Simulation summary

When Al2CaTe4 (Cccm, No. 66) is calculated with optB86b-vdW, the theoretical largest Eg near the Fermi energy is 1.421 eV and the theoretical energy of the lowest unoccupied state relative to the highest occupied state is 1.421 eV.
When the (100) PtRh2Ru surface (I-4m2, No. 119) (film thickness 9.5 Å) is calculated with DFT (PBEsol), the work function Φ is 5.3 eV.
We ran r2SCAN+rVV10 on the (100) BaCuSbSn surface (Cmcm, No. 63) (film thickness 11.8 Å) (remark: doubtful: it includes the strain energy of another functional's geometry) and found that its γ_surf is 0.9 J/m^2.
We ran BEEF-vdW on NbPt3Ni8 (P3m1) and found that its mean density of states in a window of roughly ±0.4 eV centred on EF is 1.276 states/eV per atom, its spin polarisation in the vicinity of the Fermi level is -33.76 % and its largest local magnetic moment (spin contribution) is 0.536 μB.